First-principles data

When orthorhombic perovskite BiInO3 in No. 33 is calculated with r²SCAN, the r2SCAN-BTE phonon thermal conductivity at room temperature, maximised over all directions is 3.36 W/(m K).